First-principles data

With DFT-LDA, we obtain for the (112̄0) trigonal MoTiC surface (P3m1) (4.5 Å film) (remark: doubtful: it includes the strain energy of another functional's geometry) an E_surf of 3.42 J m⁻². Calculations on the (010) monoclinic NiCoMn₂P₂ surface (P2₁/m) (6.8 Å film) with PET-OMat-S (machine-learned potential) yield an E_surf of 1.89 J m⁻². With rev-vdW-DF2, we obtain for the (110) surface of TaC (F-43m) (6.8 Å film) (remark: doubtful: it includes the strain energy of another functional's geometry) an E_surf of 2.45 J m⁻². Experiment gives TaC (phase not stated) a mean surface energy of 1.29 J/m² (1373 K). Calculations on the (010) orthorhombic NiPdGeSi surface (Pmc2₁) (12.1 Å film) with DFT (PBEsol) (remark: doubtful: it includes the strain energy of another functional's geometry) yield an E_surf of 1.76 J m⁻². Calculations on the (001) orthorhombic PdCoFe₂ surface (Cmcm) (4.0 Å film) with optB88-vdW (remark: doubtful: it includes the strain energy of another functional's geometry) yield an E_surf of 2.13 J m⁻². With DFT (PBE), we obtain for the (010) orthorhombic AuLi₃S₂ surface (Ibam) (5.6 Å film) (remark: doubtful: it includes the strain energy of another functional's geometry) an E_surf of 0.52 J m⁻². Calculations on the (110) tetragonal ZnMgO₂ surface (P4/mmm) (8.5 Å film) with rigid-ion Morse (force field) yield an E_surf of 1.05 J m⁻². With PET-OMAD-S (machine-learned potential), we obtain for the (100) surface of Hf5C2N3 (R-3m) (11.2 Å film) an E_surf of 3.68 J m⁻². Calculations on the (110) L21 Co₂MnSi surface (5.9 Å film) with DFT (PBEsol) yield an E_surf of 2.49 J m⁻². Calculations on the (110) orthorhombic SnCoSc surface (Fmmm) (4.6 Å film) with DFT (PBEsol) yield an E_surf of 1.16 J m⁻². With DFT (PBE), we obtain for the (111) face-centered cubic Ag surface (7.2 Å film) an E_surf of 0.79 J m⁻². Experimentally, Ag (Fm-3m) has a mean surface energy of 1.14 J/m² (crystal-vapor). Calculations on the (111) fcc Cu surface (8.4 Å film) with DFT-LDA (remark: doubtful: it includes the strain energy of another functional's geometry) yield an E_surf of 1.77 J m⁻². When Cu (Fm-3m) is measured, the mean surface energy is 1.67 J/m² (solid-vapour, used for boundary data at 1065 C). Calculations on the (100) tetragonal Ga₂S₂Te surface (I4₁md) (14.5 Å film) with PBE+D3(BJ) (remark: doubtful: it includes the strain energy of another functional's geometry) yield an E_surf of 0.61 J m⁻². Calculations on the (100) surface of ScInN2 (C2/m) (20.6 Å film) with DFT (PBE) (remark: doubtful: it includes the strain energy of another functional's geometry) yield an E_surf of 0.79 J m⁻². With DFT (PBEsol), we obtain for the (112̄0) trigonal GaInPSb surface (P3m1) (8.4 Å film) an E_surf of 0.50 J m⁻². With DFT-LDA, we obtain for the (001) surface of WIrO4 (P21/c) (7.8 Å film) (remark: doubtful: it includes the strain energy of another functional's geometry) an E_surf of 1.86 J m⁻². Calculations on the (001) scheelite-type NaO₄I surface (5.9 Å film) with SCAN (remark: doubtful: it includes the strain energy of another functional's geometry) yield an E_surf of 0.27 J m⁻². With DFT (PBEsol), we obtain for the (112̄0) WC-type NbN surface (5.9 Å film) an E_surf of 3.17 J m⁻². With PET-OMAD-S (machine-learned potential), we obtain for the (112̄0) AlB2-type ScB₂ surface (4.7 Å film) an E_surf of 3.13 J m⁻². With DFT (PBE), we obtain for the (101̄1) trigonal Hf₂P₂S surface (P3̄m1) (12.4 Å film) an E_surf of -0.31 J m⁻². Calculations on the (010) surface of monoclinic KO3Cl (P21/m) (11.2 Å film) with r2SCAN+rVV10 (remark: doubtful: it includes the strain energy of another functional's geometry) yield an E_surf of 0.32 J m⁻². Calculations on the (111) cubic Ir₃Fe surface (Pm3̄m) (6.5 Å film) with revPBE (remark: doubtful: it includes the strain energy of another functional's geometry) yield an E_surf of 2.15 J m⁻². Calculations on the (010) surface of TiIrSi2 (Pmc21) (4.7 Å film) with DFT (PBE) yield an E_surf of 1.45 J m⁻². Calculations on the (112̄0) rhombohedral In₅P₃As₂ surface (R3m) (8.6 Å film) with PBEsol+D3(BJ) (remark: doubtful: it includes the strain energy of another functional's geometry) yield an E_surf of 0.85 J m⁻².